{"formula": "Zr-site-substituted BaZrO3 in the perovskite structure (6 Hf per 8 f.u.)", "case": "one quasi-random cell, stress-free, space group Pmma, pseudocubic axes a ≤ b ≤ c, single domain at 0 K and fixed strain", "xc": "DFT (PBEsol)", "remark": "the same calculation in r2SCAN+rVV10 missed its lab check; its symmetry isn't settled", "isotropic average of the static dielectric tensor": 45.6, "εa(0)": 46.1, "b-axis static dielectric constant": 46.1, "c-axis static dielectric constant": 44.6}
{"formula": "Sc,P-codoped polar orthorhombic Hf0.5Zr0.5O2 (Pca2₁) with 6.25% Sc and 6.25% P on the cation sites", "case": "stress-free, one quasi-random Hf14Zr14Sc2P2O64 cell", "xc": "DFT-LDA", "one third of the trace of the static dielectric tensor at fixed strain": 23.4, "εa at fixed strain (static, long axis)": 20.8, "clamped static relative permittivity along b": 23.8, "static k value along the polar c axis at fixed strain": 25.7}
{"formula": "monoclinic Hf0.5Zr0.5O2 (P21/c) alloyed with Ca and W at 3.12% and 3.12% of the metal sites, respectively", "case": "stress-free, one quasi-random Hf15Zr15CaWO64 cell", "xc": "HSE06 hybrid DFT", "one third of the trace of the static dielectric tensor at fixed strain": 18.7, "minimum principal static dielectric constant (clamped, constant strain)": 15.5, "intermediate principal static dielectric constant at constant strain": 19.4, "ε_max^S (static, largest principal value)": 21.2}
{"formula": "monoclinic HfO2 (P21/c) alloyed with Al and P at 3.12% and 3.12% of the metal sites, respectively", "case": "stress-free, one quasi-random Hf30AlPO64 cell", "xc": "HSE06 hybrid DFT", "one third of the trace of the static dielectric tensor at fixed strain": 17.6, "minimum principal static dielectric constant (clamped, constant strain)": 15.2, "intermediate principal static dielectric constant at constant strain": 18.3, "ε_max^S (static, largest principal value)": 19.3}